Simulation summary

orthorhombic Pd-Au-Cu compound Pd3Au3Cu2(100) slab [Immm, no. 71], film thickness 7.8 Å
functional: rev-vdW-DF2
N(E) within ~0.2 eV of EF: 0.514 states/eV per atom

trigonal Ba-Pd-Sn compound Ba2PdSn6(10-10) slab [P-3m1, no. 164], film thickness 17.8 Å
functional: r2SCAN+SOC
N(E) within ~0.2 eV of EF: 0.329 states/eV per atom

TaMoS2Se2, I_S center (next to 2 Mo and 1 Ta) in a sheet, 1/12 substitution
functional: PET-OMAD-S (machine-learned potential)
ΔE_sub: 0.52 eV

Na3H2I, (100) film, about 9 Å thick (on the ordered crystal's own axes), with Rb for the outermost Na
functional: PBEsol
E_vac − E_VBM: 3.64 eV

orthorhombic ScCuSnS3 (scandium copper tin sulfide) [Cmc2_1, no. 36], Cl_S center (next to 1 Cu, 2 Sc and 1 Sn), 8.33% Cl doping
functional: HSE06
calculated maximum bandgap in the neighbourhood of the Fermi energy: 1.470 eV
calculated HOMO-LUMO gap: 0.000 eV

Hf2Mo2C3 [C2/m]
functional: r2SCAN
a: 10.70 Å
cell parameter along the b axis: 3.181 Å
cell length c: 5.429 Å
ρ_calc: 10.91 g/cm³
mean distance to the closest neighbouring atom: 2.146 Å
angle β between the conventional lattice vectors a and c: 105.5 degrees

hexagonal Au-Cu compound AuCu2 [P6_3/mmc, no. 194], C_i^{0} center, 36-atom supercell, Cu-rich conditions
functional: BEEF-vdW
remark: doubtful: it includes the strain energy of another functional's geometry
defect formation energy: 3.98 eV

orthorhombic Y-Sc-Au compound Y2ScAu(100) slab [Imm2, no. 44], film thickness 10.7 Å
functional: r2SCAN
N(E) within ~0.2 eV of EF: 1.099 states/eV per atom

monoclinic Co-Ni-Ag-Al compound Co3Ni2AgAl15 [Cm, no. 8]
functional: r2SCAN
N(E) within ~0.4 eV of EF: 0.383 states/eV per atom
spin polarisation in the vicinity of the Fermi level: -13.57 %
largest single-site spin moment (m_max): 0.964 μB

KAuTe [P63/mmc], Sb substituting for Te, 1 in 8
functional: PBEsol
remark: doubtful
net spin magnetisation per cell: 0.326 μB
largest single-site spin moment (m_max): 0.025 μB

orthorhombic Ga2AlAs3 (gallium aluminum arsenide) [F222, no. 22]
functional: SevenNet-0 (machine-learned potential)
enthalpy of formation: -0.03 eV atom⁻¹

trigonal ordered InP0.5Sb0.5 [P3m1, no. 156], v_Sb^{0} center (site 2 of 3), supercell size: 36 atoms, reference: pure elements
functional: PBEsol+D3(BJ)
remark: doubtful: it includes the strain energy of another functional's geometry
defect formation energy: 1.90 eV

zircon-type LuVO4 [I4_1/amd, no. 141], Ge_V center, 1/6 substitution
functional: r2SCAN+D3(BJ)
net spin magnetisation per cell: 1 μB
largest single-site spin moment (m_max): 0.169 μB

BaNiO3 [P63mc], (11-20) surface, 11.2 Å film
functional: HSE12
electron affinity χ: 3.61 eV

orthorhombic FrTl3I4 (francium thallium iodide) [Cmmm, no. 65]
functional: r2SCAN+rVV10
calculated maximum bandgap in the neighbourhood of the Fermi energy: 2.782 eV
calculated HOMO-LUMO gap: 2.782 eV

triclinic NaLiMnI3Br [P1, no. 1]
functional: r2SCAN
atomic volume: 38.9 Å^3/atom